At the DFT (r2SCAN) level, the (1 1 0) surface of Sc5PtIn4 [#123] (9.2 Å thick) shows an E_surf of 1.03 J/m².
According to DFT (r2SCAN), N substituting for O (3-fold site) in PdTeO3 [P21/m] (1 in 18) has a calculated widest DOS gap near the Fermi level EF of 0.339 eV and a calculated HOMO-LUMO gap of 0.339 eV.
According to HSEsol, ordered Ta2Mo0.5W0.5O6 [#12] has a maximum spin magnetic moment on a single atom of 1.994 μ_B.
At the DFT (LDA) level, the Ga(Al) defect in Ti7Al [#225] (sublattice concentration 1/4) (remark: doubtful: it includes the strain energy of another functional's geometry) shows a substitution energy E_sub of -0.30 eV.
According to HSEsol, Co substituting for Ni in RuPt2NiAl4 [I4/mmm] (1 in 4) has a DOS near EF (about ±0.4 eV) of 0.237 states/eV per atom.
According to DFT (r2SCAN), the O(i)^0 defect in Ti3RuPd4 [#123] (simulation box of 32 atoms) has a DOS near EF (about ±0.4 eV) of 0.511 states/eV per atom.
According to DFT (r2SCAN), the Zn(In) defect in Ca2Pt3InAl4 [#115] (sublattice concentration 1/4) has a length of lattice vector a of 4.238 Å, a lattice constant c of 10.77 Å, a mean distance between the dopant and its 8 nearest neighbours of 2.746 Å and a relative change in mean atomic volume of -1.094 %.
According to r²SCAN+rVV10, the P(Se) defect (site 3 of 4) in TiMo3Se8 [#25] (sublattice concentration 1/16) has a length of lattice vector a of 3.342 Å, a b-axis lattice constant of 12.76 Å, a lattice constant c of 5.826 Å, a mean distance between the dopant and its 3 nearest neighbours of 2.395 Å and a relative change in mean atomic volume of -0.947 %.